Simulation summary

low-density a-InGaZnO4 (ρ = 4.75 g/cm³), Ga atom (with a share of the trapped electrons; neighbours O at 1.82, 1.85 and 1.88 Å; nearest metal In at 2.65 Å; 1.9 Å from the defect) at an O vacancy holding one H (charge -1; as H on metal; the missing O was bonded to 2 In and 1 Ga; nearest metals Ga at 1.9 Å, In at 2.0 Å, In at 2.2 Å, Zn at 3.3 Å and Zn at 3.4 Å); r2SCAN (remark: not checked against measurements; a learned potential made the glass; the structure isn't a minimum in HSE06; metals trap two of the electrons, and in HSE06 such forms are almost never as stable as charge +1; without the cell's charged background, about 0.2 eV higher per unit of positive charge; with the core hole its sign may differ); initial-state Ga 1s core-level shift (CLS) from the mean Ga binding energy in the defect-free film -0.15 eV; initial-state contribution to the Ga 1s binding energy shift, referenced to the same atom with no defect present -0.08 eV